Simulation summary

Within DFT-r2SCAN, F_{O}–Vac_{O} in cubic Sc2O3 (Ia-3) (charge -1, atom: F with 4 Sc at 2.14 to 2.55 Å and 4 O at 2.67 to 2.76 Å, part of the defect) (remark: leaves out electrons in basins with no nucleus) is found to have a ground-state q_Bader(F) of -0.84 e.
Within r²SCAN on r²SCAN+rVV10 geometries, an F atom (in CHF2; bonded to C, and to Hf of the surface) of reacted CF2 (turned into CHF2 (with H from the slab, on Hf and O)) on amorphous HfO2 with a surface OH density of 6.7 nm⁻² (adsorbed at a surface density of 0.84 × 10¹⁴ per cm²) (remark: one small patch, and a learned potential made the glass; other products may be lower) is found to have a Bader atomic charge q(F) in the electronic ground state of -0.66 e, a Bader charge of F with the core hole (hole charge included) of 0.04 e and a change in adsorbate Bader electron population from the ground state to the core-hole state (overestimates electron transfer) of 0.23.
An F atom (bonded to C; one of 3 alike) of intact adsorbed CF4 on pristine (0001) facet of β-phase Si3N4 (adsorbed at a surface density of 0.67 × 10¹⁴ per cm²) was studied in r²SCAN on r²SCAN+rVV10 geometries (remark: the surface is metastable, as it has a lower form; at best metastable, as a reacted form is lower), where its Bader atomic charge q(F) in the electronic ground state equals -0.64 e.
Within DFT-r2SCAN, an extra F atom in amorphous Ru72B28 (in one cell, at the highest saddle of the easiest endless path, with nearby atoms Ru 2.06, Ru 2.08, Ru 2.08, Ru 2.14, Ru 2.60 Å away) (remark: a learned potential made the glass) is found to have an atoms-in-molecules (AIM) net charge on the F atom of -0.72 e, an approximate partial atomic volume of fluorine of 11.3 Å^3 and a largest single-atom displacement in the host matrix (species: B) of 0.61 angstrom.
Within r²SCAN on r²SCAN+rVV10 geometries, an F atom (bonded to C; one of 6 alike) of intact adsorbed hexafluorobutadiene on bare Si0.5Ge0.5(100) slab with surface dimers buckled in a p(2 × 2) pattern (adsorbed at a surface density of 0.82 × 10¹⁴ per cm²) (remark: one random arrangement of the alloy) is found to have a Bader atomic charge q(F) in the electronic ground state of -0.66 e, a Bader charge of F with the core hole (hole charge included) of 0.04 e, a change in adsorbate Bader electron population from the ground state to the core-hole state (overestimates electron transfer) of 0.32 and a max–min spread in initial-state F 1s chemical shifts among like atoms of 0.61 eV.
An F atom (in HF, which has no bond to the surface; bonded to H; donating an H bond to F) of reacted F2 (split into HF (with H from the slab, with no bond to the surface) and F (on Ge)) on germanium (100) surface in the 2×1 reconstruction with one hydrogen atom bonded to each dimer atom (adsorbed at a surface density of 0.78 × 10¹⁴ per cm²) was studied in r²SCAN on r²SCAN+rVV10 geometries (remark: other products may be lower), where its Bader atomic charge q(F) in the electronic ground state equals -0.83 e, its Bader charge of F with the core hole (hole charge included) equals -0.04 e and its change in adsorbate Bader electron population from the ground state to the core-hole state (overestimates electron transfer) equals 0.11.
An F atom (bonded to C) of intact adsorbed CH2F2 on Ru(0001)-(2×2) with 0.25 ML of O in hcp sites (adsorbed at a surface density of 0.99 × 10¹⁴ per cm²) was studied in r²SCAN on r²SCAN+rVV10 geometries, where its Bader atomic charge q(F) in the electronic ground state equals -0.66 e, its Bader charge of F with the core hole (hole charge included) equals 0.04 e and its change in adsorbate Bader electron population from the ground state to the core-hole state (overestimates electron transfer) equals 0.30.
An F atom (bonded to Hf; one of 2 alike) of intact adsorbed HfF4 on Co(0001) (clean surface) (adsorbed at a surface density of 1.19 × 10¹⁴ per cm²) was studied in r²SCAN on r²SCAN+rVV10 geometries, where its Bader atomic charge q(F) in the electronic ground state equals -0.67 e, its Bader charge of F with the core hole (hole charge included) equals 0.03 e and its change in adsorbate Bader electron population from the ground state to the core-hole state (overestimates electron transfer) equals 0.55.